one Ag atom on free-standing pristine hexagonal bilayer SiO2, where it lands
functional: r²SCAN+rVV10
Bader charge of Ag: 0.06 e
Hirshfeld moment of Ag: 0.83 μB
net spin moment: 1 μB
shortest Ag-O distance: 3.27 Å
shortest Ag-Si distance: 3.93 Å

one silver atom on an unsupported 1T-phase TiS₂ monolayer with one sulfur vacancy on the upper side, where it lands from above
functional: r²SCAN+rVV10
Bader charge of Ag: -0.10 e
Hirshfeld moment of Ag: 0.00 μB
net spin moment: 0 μB
shortest Ag-Ti distance: 2.82 Å

ditantalum nitride (#162), silver at the nitrogen position, lowest-energy inequivalent site
functional: DFT (r2SCAN)
Bader charge of Ag: -1.43 e
magnetic moment of Ag: 0.0 μB
relaxation volume: 21.5 Å³
shortest Ag-Ta distance: 2.50 Å
shortest Ag-N distance: 3.15 Å

one silver atom on an unsupported 1T-phase SnS₂ monolayer with one sulfur vacancy on the upper side, where it lands from below
functional: r²SCAN+rVV10
Bader charge of Ag: 0.41 e
Hirshfeld moment of Ag: 0.01 μB
net spin moment: 1 μB
shortest Ag-S distance: 2.37 Å
shortest Ag-Sn distance: 2.89 Å

Ta (Im3̄m, No. 229), Ag on Ta's site at the coherent twin boundary on (112), after sliding sideways from the ideal structure
functional: DFT (r2SCAN)
Bader charge of Ag (on the site nearest the fault plane): -1.01 e
distance from Ag to its nearest atom (on the site nearest the fault plane): 2.868 Å
Bader charge of Ag (far from the fault): -1.04 e
distance from Ag to its nearest atom (far from the fault): 2.907 Å
relaxation volume (far from the fault): -1.2 Å³

single Ag atom on free-standing monolayer 1H-MoS₂ with a V_MoS6 vacancy complex (one Mo and its six S neighbours missing), where it lands
functional: r²SCAN+rVV10
Bader charge of Ag: -0.27 e
Hirshfeld moment of Ag: 0.17 μB
net spin moment: 5 μB
shortest Ag-Mo distance: 3.02 Å

Ag interstitial in a-W₃₆Si₁₄N₅₀, relaxed from the largest voids, mean over sites
functional: DFT (r2SCAN)
remark: a learned potential made the glass
Bader charge of Ag (at rest): 0.42 e
Bader volume of Ag (at rest): 17.8 Å³
magnetic moment of Ag (at rest): 0.0 μB
distance from Ag to its nearest atom (at rest): 2.23 Å

TiN (Fm-3m), Ag on N's site
functional: DFT (r2SCAN)
Bader charge of Ag: -0.78 e
magnetic moment of Ag: 0.0 μB
relaxation volume: 15.3 Å³
shortest Ag-Ti distance: 2.39 Å
shortest Ag-N distance: 3.00 Å